gaseous SiH2(CO), name: carbonyldihydridosilicon; binary-encounter-Bethe (BEB) theory on G0W0 levels//ωB97X-D3(BJ) (remark: not checked against measurements); Maxwellian EII rate coefficient at kT_e = 2 eV 3.6e-16 m³/s; Maxwellian EII rate coefficient at kT_e = 3 eV 2.4e-15 m³/s; Maxwellian EII rate coefficient at kT_e = 5 eV 1.3e-14 m³/s; Maxwellian EII rate coefficient at kT_e = 10 eV 5.9e-14 m³/s
α-cristobalite SiO2(101) with 4.9 single silanols per nm², band of the antisymmetric Si-O stretch of O bonded to two Si (mixed with the rock of CH3 bonded to N; one mode per cell) at the reacting site after the step O-SiMe3* + SiH(NMe2)3 → O-SiH(NMe2)2* + SiMe3(NMe2) (earlier: SiMe3(NMe2) binds at O-H and loses NMe2 as HNMe2), 1.6 nm² cell; PBEsol (remark: such values missed their lab check in r2SCAN+rVV10; the product may have lower forms); harmonic wavenumber 1085 1/cm